Simulation summary

Formula  System  Theory  Remark  Result
alpha-gallium nitride  F incorporated on the N sublattice neighboring Mn incorporated on the Ga sublattice (F_N–Mn_Ga), charge +1, spin 5/2, about Cs symmetry, nucleus: N with 3 Ga at 1.90 to 1.92 Å and 1 Mn at 2.03 Å, 2.03 Å from the atom with the most spin  PBEsol on HSE06 geometries  -  isotropic ¹⁴N hyperfine coupling a 0.78 MHz; axial ¹⁴N hyperfine coupling b (A∥ = a + 2b) 0.36 MHz; quadrupole coupling eQVzz/h of ¹⁴N -1.20 MHz; net spin on the atom (in its Voronoi cell) 0.093 electrons
amorphous In-Ga-Zn oxide (In:Ga:Zn = 3:2:1)  O atom (bonded to 3 In and 1 Zn; 3.18 Å from the defect) at an O vacancy holding two H (charge 0; as two H on metals; the missing O was bonded to 1 In, 1 Ga and 1 Zn; nearest metals Ga at 1.8 Å, Zn at 1.9 Å, In at 2.2 Å, Ga at 3.2 Å and Ga at 3.5 Å)  DFT-r2SCAN  not checked against measurements; a learned potential made the glass; with the core hole its sign may differ  initial-state O 1s binding-energy shift (relative to its element's mean in the defect-free film) 0.31 eV; initial-state O 1s binding-energy shift (relative to the same atom without the defect) -0.08 eV
a-In–Ga–Zn–O with cation ratio In:Ga:Zn = 2:3:1  O atom (neighbours Ga at 1.84 Å (which has 4 O), Ga at 1.95 Å (4 O), In at 2.12 Å (6 O); 2.35 Å from the defect) at interstitial H (charge -1; as H on metal; nearest metals Zn at 1.6 Å, Ga at 1.7 Å, Ga at 3.2 Å, Ga at 3.5 Å and Zn at 3.6 Å)  DFT-r2SCAN  such values missed their lab check; a learned potential made the glass; usually not the lowest form at this charge  quadrupole coupling C_Q of ¹⁷O 6.08 MHz; field-gradient asymmetry η 0.47
Bi monomer on Cu(100)  -  transition-state theory on RPBE with r2SCAN+rVV10's prefactor  the same calculation in r2SCAN+rVV10 missed its lab check on barriers  rate per path of hopping in the easiest direction (25 °C) 6300 s⁻¹; rate per path of hopping in the easiest direction (100 °C) 310000 s⁻¹; rate per path of hopping in the easiest direction (250 °C) 2.7e+07 s⁻¹; rate per path of hopping in the easiest direction (400 °C) 3.1e+08 s⁻¹